First-principles data

When missing oxygen atom in an amorphous InGaZnO4 network quenched at 3 K/ps (168-atom sample no. 5) is calculated with DD-PBE0 + transition-state theory with r²SCAN prefactors (remark: a learned potential made the glass; not checked against measurements), the log10 of the effective defect diffusivity in cm²/s at 100 °C, Fermi level at the conduction band minimum, including trapping at charge 0 is -27.8, the log10 of the effective defect diffusivity in cm²/s at 200 °C, Fermi level at the conduction band minimum, including trapping at charge 0 is -22.1, the log10 of the effective defect diffusivity in cm²/s at 300 °C, Fermi level at the conduction band minimum, including trapping at charge 0 is -18.3 and the log10 of the effective defect diffusivity in cm²/s at 400 °C, Fermi level at the conduction band minimum, including trapping at charge 0 is -15.7. We ran r²SCAN + transition-state theory on interstitial hydrogen in amorphous indium gallium zinc oxide (In:Ga:Zn = 2:1:3) (162-atom sample no. 4) (remark: a learned potential made the glass; the activation energy is too high, to judge by measurements) and found that its defect diffusivity at 100 °C in charge state +1, as log10(D in cm²/s) is -17.4, its defect diffusivity at 200 °C in charge state +1, as log10(D in cm²/s) is -14.0, its defect diffusivity at 300 °C in charge state +1, as log10(D in cm²/s) is -11.8 and its defect diffusivity at 400 °C in charge state +1, as log10(D in cm²/s) is -10.3. When interstitial H in non-crystalline In-Zn oxide of metal ratio In:Zn = 1:1 (162-atom sample no. 2) is calculated with r²SCAN + transition-state theory (remark: a learned potential made the glass; the activation energy is too high, to judge by measurements), the defect diffusivity at 100 °C in charge state +1, as log10(D in cm²/s) is -16.6, the defect diffusivity at 200 °C in charge state +1, as log10(D in cm²/s) is -13.6, the defect diffusivity at 300 °C in charge state +1, as log10(D in cm²/s) is -11.7 and the defect diffusivity at 400 °C in charge state +1, as log10(D in cm²/s) is -10.4. We ran DD-PBE0 + transition-state theory with r²SCAN prefactors on oxygen vacancy (V_O) in amorphous indium gallium zinc oxide with In:Ga:Zn = 2:3:1 (174-atom sample no. 4) (remark: a learned potential made the glass; not checked against measurements; corrected for the glass's own relaxation) and found that its log10 of the effective defect diffusivity in cm²/s at 100 °C, Fermi level at the conduction band minimum, including trapping at charge 0 is -26.0, its log10 of the effective defect diffusivity in cm²/s at 200 °C, Fermi level at the conduction band minimum, including trapping at charge 0 is -20.5, its log10 of the effective defect diffusivity in cm²/s at 300 °C, Fermi level at the conduction band minimum, including trapping at charge 0 is -16.9 and its log10 of the effective defect diffusivity in cm²/s at 400 °C, Fermi level at the conduction band minimum, including trapping at charge 0 is -14.3.